Computed values

Crystal & Space group & System & Theory & Remark & QTAIM charge of the Au atom with the defect in the +1 charge state [e] \\
\hline
Mg$_3$CdTe$_4$ & P$\bar{4}$3m & substitutional Au on the Mg site, alloy with an ordered atomic arrangement & r2SCAN+rVV10 & this charge state isn't settled & -0.14 \\